Calculated properties

| formula | space group | case | method | ΔE_sub [eV] |
|---|---|---|---|---|
| Pb5S2SeTe2 | C2 | Bi substituting for S (site 1 of 2), 1 in 6 | GGA-PBEsol | 1.91 |